DFT results

formula  symmetry  case  theory  remark  result
the gas-phase dissociative ionization e⁻ + RuF(OH) → Ru(OH)⁺ + F + 2 e⁻  -  -  CCSD(T)//ωB97X-D3(BJ)  not checked against measurements  thermodynamic energy threshold E_thr at 0 K 12.86 eV
gas-phase oxidative addition CoCp(CO) + CH3OH → CoH(CH3O)Cp(CO)  -  -  PBE0-D3(BJ)//ωB97X-D3(BJ)  the same calculation in ωB97M-V missed its lab check on activation energies  enthalpy of activation at 298 K (triplet pathway, from separated reactants) 134.0 kJ/mol
amorphous HfO2 with 6.7 OH per 100 Å² of surface  -  MoOF4 adsorbed, lateral cell area: 1.19 nm²  ωB97M-V//r2SCAN+rVV10  not checked against measurements; includes a rearrangement of the surface; one patch of a glass that a learned potential made; the adsorbed molecule has a nearly broken bond  molecular ΔE_ads (negative for binding) -2.31 eV
amorphous InGaZnO4  -  O atom (bonded to 1 In and 2 Ga; 3.88 Å from the defect) at interstitial H (charge +1; as a hydroxyl; nearest metals Ga at 2.5 Å, In at 2.7 Å, In at 2.8 Å, Ga at 3.1 Å and In at 3.1 Å)  LAK on r2SCAN geometries  such values missed their lab check; a learned potential made the glass  ¹⁷O quadrupolar coupling constant C_Q 4.36 MHz
clean RuAl(110)  -  surface Al atom (bonded to 6 Ru and 3 Al, and to N of the adsorbate; 0.2 Å above the adsorbate-free surface's top heavy atom) beside intact adsorbed ZrCp(NMe2)3, adsorbed at a surface density of 1.00 × 10¹⁴ per cm²  RPBE ΔSCF on r2SCAN+rVV10 geometries  its lab check passed, but had no case like this; its calibration, in a metal, may not carry over  Fermi-referenced Al 2p3/2 XPS binding energy calibrated to a single measured peak 72.32 eV
H/Si(100)-(2×1) at one H per dimer atom  -  Ge2H6 adsorbed, lateral cell area: 1.18 nm²  transition-state theory on HSE06-D3(BJ)//r2SCAN+rVV10  not checked against measurements  log10 of the rate constant for non-dissociative desorption in s⁻¹ at 150 °C 10.6; log10 of the rate constant for non-dissociative desorption in s⁻¹ at 250 °C 11.6; log10 of the rate constant for non-dissociative desorption in s⁻¹ at 350 °C 12.3; log10 of the rate constant for non-dissociative desorption in s⁻¹ at 450 °C 12.8
atomic H adsorbed on GaN(0001), with H on three in four of the top Ga atoms  -  adsorbate surface density 0.95 × 10¹⁸ m⁻²  r2SCAN+rVV10  not checked against measurements; the slab has an unscreened polarization field; at best metastable, as a reacted form is lower in r2SCAN+rVV10; a bond of the surface opens  ΔE_ads (negative means binding) -1.04 eV; adsorption energy per half H2 molecule consumed, free H2 as reference 1.29 eV
silicon at a Σ3 (112)[1-10] symmetrical tilt grain boundary in face-centered cubic rhodium  -  substitutional solute on the Rh site, 5.65 atoms nm⁻²  PBEsol + Landauer transport  the same calculation in r2SCAN missed its lab check on pure metals' clean boundaries; the solute changed the boundary's structure; may not be converged  solute-induced increase in specific grain boundary resistance 0.197 fΩ m²; resistance-area product 0.582 fΩ m²; ⟨R⟩, average electron reflection probability 57.2 %; ballistic Landauer conductance per unit area 0.9827 ×10¹⁵ S/m²
α-cristobalite SiO2(101) surface with 4.9 single silanol groups per nm²  -  band of the Si-O stretch of O bonded to Hf and Si (one mode per cell) at the reacting site after the step O-H* + Hf(OMe)4 → O-Hf(OMe)3* + MeOH, lateral cell size 1.6 nm²  rev-vdW-DF2  not checked against measurements; the product may have lower forms  integrated IR absorption intensity per cell, polarised along the surface normal 500 km/mol
polar Pca2₁ ZrO2 containing Sr on 6.25% of cation sites together with compensating O-site vacancies on 3.12% of O sites  -  no applied stress, random alloy modelled by one Zr30Sr2O62 SQS, single-domain, axis convention: 1 the longest axis, 3 parallel to P on the fluorite-referenced branch  DFT (PBEsol)  not checked against measurements  33 component of the piezoelectric strain tensor d -2.6 pm/V; 31 component of the piezoelectric strain tensor d -0.6 pm/V; 32 component of the piezoelectric strain tensor d -4.9 pm/V; 15 component of the piezoelectric strain tensor d -4.2 pm/V; 24 component of the piezoelectric strain tensor d 7.9 pm/V; d33,f of a substrate-clamped film along the c axis -4.42 pm/V
gaseous TiMe2⁺  -  doublet, cation of: dimethyltitanium  ωB97X-D3(BJ)  -  Hirshfeld charge of the titanium atom 1.02 e; Hirshfeld charge on each CH3 ligand -0.01 e; net Hirshfeld spin population at the Ti site 1.04; Hirshfeld spin population on each methyl ligand -0.02
Ba2Mg17  R-3m  r2SCAN structure  LAK + Boltzmann transport with a constant mean free path  the same calculation in r2SCAN missed its lab check  apparent charge-carrier density from the modulus of the mean Hall constant at 295 K 1.70 ×10²² cm⁻³; μ_Hall/ℓ (T = 295 K, MFP ℓ in nm) 1.67 cm2/V·s
dissociation step *RuH(PF2)2(PF3) → *RuH(PF2)2 + *PF3 on the (0001) facet of Ru  -  -  harmonic transition-state theory on optB88-vdW//rev-vdW-DF2  the same calculation in rev-vdW-DF2 missed its lab check on barriers; only an estimate, as no saddle converged  log10(kf/s⁻¹) at 200 °C -0.2; log10(kf/s⁻¹) at 300 °C 2.1; log10(kf/s⁻¹) at 400 °C 3.8; 300 °C reverse rate constant per site at unit coverages, log10(k/s⁻¹) 2.4
silicon carbide (SiC)  P6_3mc  vanadium on the silicon sublattice at the Si core of a basal 90° Shockley partial, 4H polytype, Burgers vector 1/3⟨1-100⟩, line along ⟨11-20⟩, glide plane (0001), core structure: glide set, with the double-period reconstruction, one defect per 12.3 Å of line  DFT (r2SCAN)  -  shortest interatomic distance from V in the bulk crystal (charge state 0) 1.96 Å; Löwdin charge of V in the bulk, charge state 0 1.13 e; m_Hirshfeld(V) in the bulk, q = 0 0.92 Bohr magnetons; relaxation volume Ω_rel in the bulk for charge state 0 3.9 Å3
m-HfO2(001) on a-SiO2  -  Hf atom (bonded to 6 O at 1.95 to 2.27 Å; 2.3 Å from the defect's centre; 1.4 Å into the monoclinic HfO2 from the interface) at an O vacancy (charge +2; 1.5 Å into the monoclinic HfO2 from the interface) in a stack  r2SCAN ΔSCF on HSE06 geometries  atoms' shifts narrowly missed their lab check; one small model of the interface; the frozen core made Hf's shifts 21% too large in test molecules  Hf 4f XPS chemical shift from the mean line inside the monoclinic HfO2 layer of the defect-free stack 1.59 eV
amorphous ternary oxide containing gallium and zinc in a mole ratio of 1 to 5  -  O atom (bonded to 4 Zn at 1.93 to 2.02 Å), pristine, quenched model 1  LAK on r2SCAN geometries  such values missed their lab check; a learned potential made the glass  ¹⁷O quadrupolar coupling constant C_Q 1.65 MHz
perovskite KTaO3  -  stress-free, space group Pm-3m, pseudocubic axes a ≤ b ≤ c  r2SCAN+rVV10  not checked against measurements; from finite fields, so perhaps 2-3% low  ε∞ along a 4.87; ε∞ along b 4.88; high-frequency dielectric constant along c 4.88
the gas-phase ion-pair formation e⁻ + SiF3(OiPr) → SiF2(OiPr)⁺ + F⁻ + e⁻  -  -  CCSD(T)//ωB97X-D3(BJ)  not checked against measurements  thermodynamic energy threshold E_thr at 0 K 11.31 eV
dangling bond on an As atom back-bonded to one As, one Ga and one In, near the interface between Al2O3 and In0.5Ga0.5As(001) terminated by As  -  1.4 Å into the In0.5Ga0.5As from interface 2, the lower As-terminated (001) face of In0.5Ga0.5As against Al2O3, total charge 0, reaction: As-H → bare As + H in a nearby bond  RPBE  one path at one site in one model; the bonds that change differ from those named; the reactants have a lower arrangement; not checked against measurements  forward barrier height 0.44 eV; energy of the final state relative to the initial state -0.78 eV
gaseous Ta(O)H2  -  name: dihydridooxotantalum  r2SCAN-D4//ωB97X-D3(BJ)  not checked against measurements; a ground state's spin is unsure  adiabatic electron affinity 1.30 eV; first VDE of the corresponding monoanion 1.57 eV
InP (F-43m) with a substitutional carbon concentration of 1.2×10²¹ cm⁻³ (6.25% of the phosphorus sublattice)  -  periodically arranged neutral impurities, cell dimensions from r2SCAN+rVV10 for the undoped crystal, no spin-orbit interaction  TASK on r2SCAN geometries  the same calculation in HSE06 missed its lab check  increase in the optical gap ΔEg,opt (undoped host, rigid bands, equal hole density) 0.502 eV; hole optical mass from rigid-band filling of the pure host to the same carrier concentration 0.520 m_e; unscreened free-carrier plasma energy from rigid emptying of the undoped host's valence bands to the same hole concentration 1.80 eV
polar Pca2₁ ZrO2 containing Ba on 3.12% of cation sites together with compensating O-site vacancies on 1.56% of O sites  -  (111) film under +1% biaxial strain, one quasirandom Zr31BaO63 supercell, lowest of the unconstrained polarization-reversal paths found, 32 f.u. reversed  DFT (r2SCAN)  not checked against measurements  energy barrier to polarisation reversal, ΔEb 41.9 meV per formula unit
AlB2-type tantalum diboride  -  -  LAK  not checked against measurements  total Fermi surface area, summed over both spins 53.7 Å⁻²; average carrier speed at the Fermi level 10.4 ×10⁵ m/s; DOS at EF 0.314 states/(eV atom)
polar orthorhombic (Pca21) ZrO2 with Al on 12.5% of the cation sites and Nb on 12.5% of the cation sites  -  stress-free, one quasi-random Zr24Al4Nb4O64 cell  HSE06 on r2SCAN+rVV10 geometries  not checked against measurements  calculated energy gap (counting any defect levels) 4.6 eV
the reaction AlH3I* + Cu* → AlH2I* + CuH* on Cu(111)  -  -  harmonic transition-state theory on rev-vdW-DF2  this method missed its lab check on barriers  300 °C reverse rate constant per site at unit coverages, log10(k/s⁻¹) 11.6
unsupported (010) nanosheet comprising 4 cationic layers of antipolar Pbca-Hf0.5Zr0.5O2  -  Miller indices referred to a 10.0 × 5.2 × 5.1 Å cell, alternating Hf and Zr planes, clean surface  LDA on r2SCAN+rVV10 geometries  not checked against measurements  surface energy σ (mean of both faces) 1.9 J/m^2; ΔE_tot w.r.t. the bulk P21/c phase 767.7 meV per cation; ΔE_bulk of the parent phase relative to the m-phase (P21/c) 26.8 meV per cation; magnitude of the vacuum potential step across the slab 0.00 eV
an isolated pair of neutral In and Ba atoms  -  lowest electronic state found, relative to the separate atoms  scalar-relativistic CCSD(T)  not checked against measurements  interaction potential at an internuclear distance of 1.6 Å 32.77 eV; interaction potential at an internuclear distance of 1.8 Å 16.83 eV; interaction potential at an internuclear distance of 2 Å 8.693 eV; interaction potential at an internuclear distance of 2.2 Å 4.475 eV; interaction potential at an internuclear distance of 2.4 Å 2.126 eV; interaction potential at an internuclear distance of 2.6 Å 0.789 eV
gaseous MoS⁻  -  sextet, anion of: molybdenum monosulfide  PBE0-D3(BJ)//ωB97X-D3(BJ)  the quartet is spin-contaminated, so the true gap may differ much  electronic energy of the S = 3/2 state relative to the S = 5/2 state 0.60 eV
Al on the Zr sublattice paired with a missing O atom at the 180° ferroelectric domain wall on (010) in polar orthorhombic (Pca2₁) ZrO2  -  same tetragonal distortion in both domains, no polar-layer offset, q = +1, complex at nonpolar parent coordinates (0, 0, 0) and (-0.25, -0.25, 0.25), 3-coordinate O site, 54 Å² of DW per complex, DW motion without O leaving its cation tetrahedron  HSE06 on r2SCAN+rVV10 geometries  not checked against measurements; the wall slides freely from some places; uncorrected for its images' field, which can attract the wall  maximum cumulative energy rise as the domain wall passes the defect, easier direction 1.079 eV; Ea for domain-wall motion past the defect (overall, hard direction) 1.182 eV
beta-silicon nitride  -  C_N–H_i pair, charge 0, Cs symmetry, atom: the defect's C, with 1 H and 3 Si as neighbours  DFT (r2SCAN)  -  ωE (stiffest axis, all other atoms clamped) 955 cm^-1; middle principal Einstein frequency of the atom with the rest of the lattice held fixed 895 cm^-1; single-atom vibrational frequency in the softest direction with all other atoms frozen 880 cm^-1
gaseous ScCl  -  name: scandium monochloride  ωB97M-V//ωB97X-D3(BJ)  a ground state's spin is unsure; spin-contaminated  singlet–triplet electronic energy gap (ET − ES) 0.09 eV
osmium (Os)  P6_3/mmc  freestanding (10-10) thin film (t = 1.19 nm), atomic layers: 10, termination: Os (both surfaces), as-cut outer layer spacing: 0.79 Å  RPBE on rescaled r2SCAN geometries  not checked against measurements  excess energy with respect to bulk at 0 K 0.478 eV/atom; excess energy per unit nominal surface area at 0 K 3.18 J/m^2